hexagonal ordered Ta0.5Nb0.5N in P-6m2 was studied in PET-OMAD-S (machine-learned potential), where its bulk modulus B_0 equals 306 GPa. monoclinic AlGa3In3YN8 in Pm was studied in PET-MAD-S 1.6+D3(BJ) (machine-learned potential), where its bulk modulus B_0 equals 158 GPa. Within PET-OMat-S (machine-learned potential), MnCoPd2 in Pmmm is found to have a bulk modulus B_0 of 130 GPa. tetragonal Pt3NiCo2Fe2 in I4mm was studied in PET-OMat-S (machine-learned potential), where its bulk modulus B_0 equals 181 GPa.